Calculated properties

HfZrO4 (Pc), B_i defect, an ordered alloy, in the lowest form on its migration path by HSE06 (remark: a rival form or path lies close; not checked against measurements) -> ΔV_rel (q = -1, E_F = E_V) 6.9 Å^3, V_rel (q = -1, E_F = CBM) 5.2 Å^3
2H-AlN, nearest-neighbor Zn_Al–O_N pair, in its lowest form at each charge by DD-r²SCAN (remark: not checked against measurements) -> ΔV_rel (q = +1, E_F = E_V) 2.9 Å^3, V_rel (q = +1, E_F = CBM) 9.9 Å^3, strain derivative of the defect formation energy, dE_f/dε, for biaxial tension in the (001) plane, q = +1, E_F at the VBM -14 meV/%, dE_f/dε for uniaxial stress ∥ [100] (ε > 0 in tension, q = +1, E_F = E_VBM, min. over orientations) -8 meV/%, formation energy change per unit tensile strain under [100] uniaxial stress, highest value over orientations, q = +1, E_F at the valence band maximum -3 meV/%
C54-TiSi2, nearest-neighbor v_Si–Ge_Si pair, in the lowest form on its migration path by GGA-PBEsol (remark: a rival form or path lies close; not checked against measurements) -> V_rel 1.2 Å^3
CuAu-I ordered InGaAs2, Al_i defect, an ordered alloy, in the lowest form on its migration path by HSE06 (remark: not checked against measurements) -> ΔV_rel (q = +3, E_F = E_V) 28.0 Å^3, V_rel (q = +3, E_F = CBM) 77.9 Å^3
4H-SiC (P63mc), nearest-neighbor F_C–As_Si pair, in its lowest form at each charge by r²SCAN (remark: not checked against measurements) -> relaxation volume in charge state 0 9.2 Å^3, strain derivative of the formation energy in charge state 0 under tensile biaxial strain in the (001) plane -62 meV/%, strain derivative of the defect formation energy for uniaxial stress along [100] (tensile strain positive), charge state 0, minimum over defect orientations -99 meV/%, rate of change of the formation energy with uniaxial-stress tensile strain along [100], q = 0, highest value over orientations 106 meV/%
monoclinic Ga2O3, Re_Ga defect, in its lowest form at each charge by HSE06 (remark: not checked against measurements) -> ΔV_rel (q = +2, E_F = E_V) 4.4 Å^3, V_rel (q = +2, E_F = CBM) 19.2 Å^3
Al3Sc (Pm-3m), oxygen trapped by the scandium vacancy, O next to 3 Al by r²SCAN (remark: rough, from a coarse k-mesh) -> V_rel 2.8 Å^3
cubic BAs (F-43m), As on B's site, in its lowest form at each charge by r²SCAN (remark: not checked against measurements) -> relaxation volume in charge state 0 18.2 Å^3, strain derivative of the formation energy in charge state 0 under tensile biaxial strain in the (001) plane -246 meV/%, strain coefficient of the formation energy for uniaxial stress along [110], tension positive, charge state q = 0 -121 meV/%
CuAl2 (I4/mcm), Pt_Cu defect by r²SCAN -> relaxation volume V_rel calculated with a supercell of 192 lattice sites 5.8 Å^3, nearest defect atom–Cu distance 2.50 angstrom, Bader charge on the Pt point-defect atom -3.88 e
α-Al2O3 (R-3c), Co_Al defect, in its lowest form at each charge by HSE06 (remark: not checked against measurements) -> relaxation volume in charge state 0 -0.1 Å^3, strain derivative of the formation energy in charge state 0 under tensile biaxial strain in the (001) plane 1 meV/%, strain coefficient of the formation energy for uniaxial stress along [100], tension positive, charge state q = 0 0 meV/%
Pt2Si (I4/mmm), Pt_i defect by r²SCAN (remark: may depend on the cell's size) -> relaxation volume V_rel calculated with a supercell of 216 lattice sites 15.5 Å^3, nearest defect atom–Si distance 2.52 angstrom, Bader charge on the Pt point-defect atom -0.50 e
c-Si, Os_i defect, in its lowest form at each charge by HSE06 -> ΔV_rel (q = +2, E_F = E_V) 2.3 Å^3, V_rel (q = +2, E_F = CBM) -3.4 Å^3, strain derivative of the defect formation energy, dE_f/dε, for biaxial tension in the (001) plane, q = +2, E_F at the VBM -18 meV/%, ∂E_form/∂ε for [110] uniaxial loading with free lateral relaxation, tensile strain positive, charge +2, Fermi energy at the VBM -8 meV/%
wurtzite GaN, Mn_Ga defect, in its lowest form at each charge by r²SCAN (remark: not checked against measurements) -> ΔV_rel (q = +1, E_F = E_V) -0.1 Å^3, V_rel (q = +1, E_F = CBM) 5.6 Å^3, strain derivative of the defect formation energy, dE_f/dε, for biaxial tension in the (001) plane, q = +1, E_F at the VBM -64 meV/%, dE_f/dε for uniaxial stress ∥ [100] (ε > 0 in tension, q = +1, E_F = E_VBM, min. over orientations) -31 meV/%, formation energy change per unit tensile strain under [100] uniaxial stress, highest value over orientations, q = +1, E_F at the valence band maximum -2 meV/%
anatase TiO2 (I41/amd), B_i defect, in the lowest form on its migration path by r²SCAN (remark: not checked against measurements) -> ΔV_rel (q = +3, E_F = E_V) 9.1 Å^3, V_rel (q = +3, E_F = CBM) 7.5 Å^3
beta-Si3N4 (P63/m), nearest-neighbor O_N–Mg_Si pair, in its lowest form at each charge by DD-r²SCAN (remark: not checked against measurements) -> ΔV_rel (q = -1, E_F = E_V) 7.2 Å^3, V_rel (q = -1, E_F = CBM) 5.0 Å^3, strain derivative of the defect formation energy, dE_f/dε, for biaxial tension in the (001) plane, q = -1, E_F at the VBM -137 meV/%, dE_f/dε for uniaxial stress ∥ [100] (ε > 0 in tension, q = -1, E_F = E_VBM, min. over orientations) -86 meV/%, formation energy change per unit tensile strain under [100] uniaxial stress, highest value over orientations, q = -1, E_F at the valence band maximum 2 meV/%
zinc-blende SiGe (F-43m), Hg on Si's site, an ordered alloy, in its lowest form at each charge by HSE06 (remark: the spin is unsure; not checked against measurements) -> relaxation volume in charge state 0 11.3 Å^3, strain derivative of the formation energy in charge state 0 under tensile biaxial strain in the (001) plane -78 meV/%, strain derivative of the defect formation energy for uniaxial stress along [110] (tensile strain positive), charge state 0, minimum over defect orientations -65 meV/%, rate of change of the formation energy with uniaxial-stress tensile strain along [110], q = 0, highest value over orientations -9 meV/%